Computed values

MnFeP2Te6 in R3, sheet, 1 layer by rVV10 → density of states at the Fermi energy 0.638 states/eV per atom, spin polarisation near the Fermi level -31.73 %, maximum spin magnetic moment on a single atom 2.944 μB
rutile-type silicon dioxide(001) surface, thickness t = 6.7 Å by PBEsol → average nearest-neighbour interatomic distance 1.715 Å, film thickness measured between the outermost atomic centers 5.635 Å, minimum interatomic distance 1.669 Å
RuNi(110) surface in No. 123, thickness t = 16.5 Å by PBE → vacuum work function 4.87 eV
Li2ZrRh4Bi in No. 166, Ag-for-Rh substitution (14-fold site), 25% Ag-doped by LDA → electronic density of states near the Fermi level (within about 0.4 eV) 0.443 states/eV per atom
2H-MoS2 in P63/mmc, neutral Mo vacancy, 24-atom cell by LDA (remark: doubtful: the moment doesn't fit the electron count, so bands are partly filled on this k-mesh) → total spin moment per cell 1.619 μB, maximum spin magnetic moment on a single atom 0.179 μB
Si2CN4(100) surface in No. 41, thickness t = 5.5 Å by PBE (remark: doubtful: it includes the strain energy of another functional's geometry) → γ_surf 1.24 J m-2
iron monoaluminide(110) surface in No. 221, thickness t = 10.2 Å by optB86b-vdW (remark: doubtful: it includes the strain energy of another functional's geometry) → γ_surf 2.33 J m-2
In3Se2S in Cm by PBE+D3(BJ) → formation enthalpy -0.51 eV atom⁻¹
rhombohedral indium monoselenide, 2D sheet, 1-layer by PBE+D3(BJ) → E_vac − E_VBM 5.99 eV
Zr3Ti5N4 in No. 38 by LDA → electronic density of states near the Fermi level (within about 0.4 eV) 0.547 states/eV per atom
ZrPtGe in No. 216 by PBE → theoretical E_gap 1.26 eV
SnSi5C6 in Cm, neutral Si-on-C antisite (site 1 of 6), 24-atom cell by r2SCAN → theoretical E_gap (HOMO-LUMO) 0.113 eV